DFT results

| Formula | System | Functional | Remark | Result |
|---|---|---|---|---|
| a shorted capacitor of tetragonal (P4mm) PbTiO3 (001) between SrO-ended SrRuO3(001) electrodes | 17 cation planes thick, ending in TiO2, cubic perovskite SrRuO3 strained to fit the film, abrupt single-domain model, with Nb in place of all the outermost cations at its top interface, polarized away from the top interface, planes counted from the interface that the polarization points away from | r²SCAN+rVV10 | not checked against measurements | g(EF) for cation layer 7 0.019 per eV per cation; g(EF) for cation layer 8 0.00069 per eV per cation; g(EF) for cation layer 9 0.067 per eV per cation; g(EF) for cation layer 10 0.0017 per eV per cation; g(EF) for cation layer 11 0.17 per eV per cation; g(EF) for cation layer 12 0.0034 per eV per cation |
| a shorted capacitor of polar (Pca21) ZrO2 (001) between Mo(110) electrodes | 8 cation planes thick, bcc Mo strained to fit the film, abrupt single-domain model, polarization counted from cubic fluorite, with 1/2 O removed for each outermost cation at its top interface, polarized away from the top interface, planes counted from the interface that the polarization points away from | r²SCAN+rVV10 | not checked against measurements | g(EF) for cation layer 7 0.0072 per eV per cation; g(EF) for cation layer 8 0.15 per eV per cation |